Calculated properties

tetragonal Al<sub>3</sub>PAs<sub>2</sub> (I-4m2, no. 119), on the lattice of Ga3PAs2 by PBEsol (remark: doubtful) → electron band mass 0.31 m0